Computed values

Nb2CN (P3m1), (11-20) surface, 6.2 Å film by r2SCAN → electronic density of states near the Fermi level (within about 0.2 eV) 0.494 states/eV per atom
CuCo$_{3}$Ni$_{2}$S$_{8}$ (R3m), neutral Cu on the Co site, relative to the pure elements, supercell of 28 atoms by r2SCAN → ΔE$_{f}$ 1.55 eV
SnGe3SeTe3 (R3m), neutral Te vacancy (next to 6 Ge), 32-atom cell by r2SCAN → average outward displacement of the defect's nearest neighbors -0.208 Å, largest displacement magnitude among host-lattice atoms 0.765 Å
Cd$_{8}$S$_{7}$Se (P3m1), neutral S vacancy (site 5 of 7), supercell size: 48 atoms by HSE12 → calculated widest DOS gap near the Fermi level E$_{F}$ 2.235 eV, calculated HOMO-LUMO energy gap ΔE$_{HL}$ 2.235 eV
Ti$_{2}$Co$_{3}$Ni (R$\bar{3}$m), Ti-site Hf, substituted fraction x = 1/8 by PBEsol (remark: doubtful: the cells may be in different spin or electronic states, so their differences needn't come from the stated change) → electronic density of states near the Fermi level (within about 0.4 eV) 1.327 states/eV per atom
ScSbS$_{3}$ (P2$_{1}$/m), 2D form, 1 layer thick by HSE06+D3(BJ) → conduction band minimum below the vacuum level 4.51 eV
Y$_{2}$BiTe (R$\bar{3}$m), (11$\bar{2}$0) facet, d$_{slab}$ = 4.4 Å by PBEsol (remark: doubtful) → electronic density of states near the Fermi level (within about 0.2 eV) 0.722 states/eV per atom
HfAuAg (I4mm), neutral H at an interstitial site, supercell size: 27 atoms by r2SCAN → electronic density of states near the Fermi level (within about 0.4 eV) 0.394 states/eV per atom
Ti$_{7}$Co$_{6}$ (R$\bar{3}$m) by BEEF-vdW → electronic density of states near the Fermi level (within about 0.4 eV) 1.133 states/eV per atom
stannite Cu$_{2}$CdSnS$_{4}$ (I$\bar{4}$2m), Cu-site Si, substituted fraction x = 1/8 by HSE06 (remark: doubtful: it includes the strain energy of another functional's geometry) → ΔE$_{sub}$ 2.58 eV
GeSi11 (R3), As substituting for Ge, 1 in 4 by HSE06 (remark: doubtful: it includes the strain energy of another functional's geometry) → ΔE$_{sub}$ 0.62 eV
Sc$_{4}$PtNi$_{3}$ (R$\bar{3}$m), (11$\bar{2}$0) facet, d$_{slab}$ = 11.2 Å by MACE-MPA-0 (machine-learned potential) → specific surface energy 1.13 J/m2
ScCo2Ga3 (Cmcm) by HISS → calculated band-gap energy 0.00 eV
LaYP$_{2}$ (R$\bar{3}$m), (10$\bar{1}$0) facet, d$_{slab}$ = 10.6 Å by r2SCAN → mean NN distance 2.738 Å, slab thickness d between the centres of the outermost atoms 9.300 Å, smallest interatomic separation 2.601 Å
ilmenite CdSnO3 (R-3), neutral Cd vacancy, 40-atom cell by BEEF-vdW → net magnetic moment of the simulation cell (spin only) 2 μB, largest atomic spin magnetic moment 0.158 μB
SrIr$_{2}$B$_{2}$ (Fddd), B-site Ga, substituted fraction x = 1/12 by r2SCAN → ΔE$_{sub}$ 0.91 eV